organosilicate glass (SiCOH) with CH3/Si = 1/3 (Si₃₀C₁₀O₅₅H₃₀ model), reaction Si-CH3 + HBr → Si-Br + CH4 of one molecule with one Si-CH3 bond, at one 1.84 Å bond picked for a low product, with the attacked Si bonded to 3 O and 1 C, and the leaving C to 3 H and 1 Si at angles of 111°, 111° and 111° to the bond, at the transition state / r²SCAN+rVV10 (remark: the glass is a bond-switching model) / imaginary normal-mode frequency with the remainder of the glass matrix immobilized 166 cm^-1 / leaving-group distance d(Si–C_lg) at the attacked Si 2.33 Å / interatomic distance from the attacked Si center to the Br of the reacting molecule 3.25 Å / distance between the Br of the molecule and the transferred H 2.10 Å / separation between the departing carbon and the hydrogen being transferred 1.19 Å
amorphous In2O3, reaction In-O + H2 → In-H + H-O of one molecule with one In-O bond, at one 2.11 Å bond picked as typical, with the attacked In bonded to 5 O, and the leaving O to 4 In at angles of 99°, 117° and 126° to the bond, at the transition state / r²SCAN+rVV10 (remark: a learned potential made the glass; other bonds change too; reducing the cations instead may be far more favourable) / imaginary normal-mode frequency with the remainder of the glass matrix immobilized 777 cm^-1 / leaving-group distance d(In–O_lg) at the attacked In 2.36 Å / internuclear distance r between the target indium and the molecule's hydrogen atom that attacks it 2.01 Å / H···H distance (attacking atom of the molecule to transferred atom) 0.93 Å / separation between the departing oxygen and the hydrogen being transferred 1.26 Å
vitreous Hf₂Si₂O₅N₂, reaction Hf-N + HCl → Hf-Cl + H-N of one molecule with one Hf-N bond, at one 2.12 Å bond picked for a low transition state, with the attacked Hf bonded to 3 O and 2 N, and the leaving N to 1 Si and 2 Hf at angles of 99° and 135° to the bond, at the transition state / r²SCAN+rVV10 (remark: a learned potential made the glass; the attacked bond doesn't fully break) / imaginary normal-mode frequency with the remainder of the glass matrix immobilized 476 cm^-1 / leaving-group distance d(Hf–N_lg) at the attacked Hf 2.20 Å / interatomic distance from the attacked Hf center to the Cl of the reacting molecule 2.92 Å / distance between the Cl of the molecule and the transferred H 1.46 Å / separation between the departing nitrogen and the hydrogen being transferred 1.50 Å
amorphous GeSe, reaction Ge-Ge + NH3 → Ge-NH2 + H-Ge of one molecule with one Ge-Ge bond, at one 2.5 Å bond picked for a low transition state, with the attacked Ge bonded to 4 Ge, and the leaving Ge to 3 Se and 1 Ge at angles of 92°, 93° and 148° to the bond, at the transition state / r²SCAN+rVV10 (remark: a learned potential made the glass; a higher saddle may lie on the way) / imaginary normal-mode frequency with the remainder of the glass matrix immobilized 664 cm^-1 / distance d between the Ge at the site of attack and the leaving Ge 3.72 Å / interatomic distance from the attacked Ge center to the N of the reacting molecule 1.89 Å / distance between the N of the molecule and the transferred H 1.59 Å / separation between the departing germanium and the hydrogen being transferred 1.60 Å
amorphous SiBCN containing 8 atomic percent hydrogen (modeled as Si₂₈B₂₄N₅₄C₈H₁₀), reaction B-C + HBr → B-Br + H-C of one molecule with one B-C bond, at one 1.57 Å bond picked as typical, with the attacked B bonded to 2 N and 1 C, and the leaving C to 2 B and 2 Si at angles of 108°, 113° and 114° to the bond, at the transition state / r²SCAN+rVV10 (remark: the glass is a bond-switching model; other bonds change too) / imaginary normal-mode frequency with the remainder of the glass matrix immobilized 829 cm^-1 / leaving-group distance d(B–C_lg) at the attacked B 1.76 Å / interatomic distance from the attacked B center to the Br of the reacting molecule 2.17 Å / distance between the Br of the molecule and the transferred H 1.74 Å / separation between the departing carbon and the hydrogen being transferred 1.44 Å
amorphous La2O3, reaction La-O + NH3 → La-NH2 + H-O of one molecule with one La-O bond, at one 2.34 Å bond picked as typical, with the attacked La bonded to 7 O, and the leaving O to 4 La at angles of 96°, 102° and 102° to the bond, at the transition state / r²SCAN+rVV10 (remark: a learned potential made the glass; other bonds change too; the attacked bond doesn't fully break; a higher saddle may lie on the way) / imaginary normal-mode frequency with the remainder of the glass matrix immobilized 581 cm^-1 / leaving-group distance d(La–O_lg) at the attacked La 2.35 Å / interatomic distance from the attacked La center to the N of the reacting molecule 2.96 Å / distance between the N of the molecule and the transferred H 1.47 Å / separation between the departing oxygen and the hydrogen being transferred 1.14 Å
amorphous SiOₓ with x = 1.5 (modelled as Si44O66), reaction Si-O + H2 → Si-H + H-O of one molecule with one Si-O bond, at one 1.66 Å bond picked for a low transition state, with the attacked Si bonded to 2 O and 2 Si, and the leaving O to 2 Si at an angle of 147° to the bond, at the transition state / r²SCAN+rVV10 (remark: the glass is a bond-switching model) / imaginary normal-mode frequency with the remainder of the glass matrix immobilized 862 cm^-1 / leaving-group distance d(Si–O_lg) at the attacked Si 1.90 Å / internuclear distance r between the target silicon and the molecule's hydrogen atom that attacks it 1.75 Å / H···H distance (attacking atom of the molecule to transferred atom) 1.19 Å / separation between the departing oxygen and the hydrogen being transferred 1.10 Å
vitreous As₂Se₃, reaction As-As + HCl → As-Cl + H-As of one molecule with one As-As bond, at one 2.5 Å bond picked as typical, with the attacked As bonded to 2 Se and 1 As, and the leaving As to 2 Se and 1 As at angles of 89° and 101° to the bond, at the transition state / r²SCAN+rVV10 (remark: a learned potential made the glass; the highest of 2 saddles) / imaginary normal-mode frequency with the remainder of the glass matrix immobilized 45 cm^-1 / distance d between the As at the site of attack and the leaving As 2.99 Å / interatomic distance from the attacked As center to the Cl of the reacting molecule 2.38 Å / distance between the Cl of the molecule and the transferred H 2.96 Å / separation between the departing arsenic and the hydrogen being transferred 1.54 Å